First-principles data

ScNa3Cl6 (space group #146)
functional: PET-OMat-S (machine-learned potential)
remark: without LO-TO splitting
highest phonon wavenumber at q = 0 (without LO–TO splitting): 279 cm-1